Calculated properties

Q: What does PBE give for hexagonal Al1 In1 O7 Zn4 (space group P63/mmc)?
A: The volume is 12.0 Å³/atom.